Simulation summary

amorphous Ga2O3, Ga atom (bonded to 5 O; 2.00 Å from the defect) at an O vacancy (charge 0; the missing O was bonded to 4 Ga; nearest metals Ga at 2.0 Å, Ga at 2.1 Å, Ga at 2.3 Å, Ga at 2.3 Å and Ga at 3.1 Å)
functional: LAK on r²SCAN geometries
remark: such values missed their lab check; a learned potential made the glass; the sign means little, as η is near 1
⁷¹Ga quadrupole coupling C_Q (eQV_zz/h): 19.3 MHz

Ga-Zn-O in the amorphous phase (Ga:Zn at. ratio 5:1), Ga atom (bonded to 4 O; to 5 O without the defect; 2.64 Å from the defect) at an O vacancy holding two H (charge +2; as one H on metal and a hydroxyl; the missing O was bonded to 3 Ga; nearest metals Ga at 1.6 Å, Ga at 2.6 Å, Ga at 3.0 Å, Ga at 3.3 Å and Ga at 3.3 Å)
functional: r2SCAN
remark: such values missed their lab check; a learned potential made the glass
⁷¹Ga quadrupole coupling C_Q (eQV_zz/h): 21.2 MHz
electric field gradient asymmetry parameter: 0.67

In-Ga-O in the amorphous phase (In:Ga at. ratio 1:5), Ga atom (neighbours O at 1.82, 1.83 and 1.86 Å; H at 1.61 Å; nearest metal Ga at 3.02 Å; 1.61 Å from the defect) at an O vacancy holding one H (charge +1; as H on metal; the missing O was bonded to 1 In and 2 Ga; nearest metals Ga at 1.7 Å, In at 2.1 Å, Ga at 2.3 Å, Ga at 3.2 Å and Ga at 3.4 Å)
functional: r2SCAN
remark: such values missed their lab check; a learned potential made the glass
⁷¹Ga quadrupole coupling C_Q (eQV_zz/h): -17.3 MHz
electric field gradient asymmetry parameter: 0.75

Ga-Zn-O in the amorphous phase (Ga:Zn at. ratio 2:1), Ga atom (bonded to 5 O; 3.68 Å from the defect) at an O vacancy (charge 0; the missing O was bonded to 2 Ga and 1 Zn; nearest metals Ga at 1.4 Å, Zn at 1.7 Å, Ga at 1.8 Å, Zn at 3.3 Å and Ga at 3.5 Å)
functional: r2SCAN
remark: such values missed their lab check; a learned potential made the glass
⁷¹Ga quadrupole coupling C_Q (eQV_zz/h): -9.8 MHz
electric field gradient asymmetry parameter: 0.77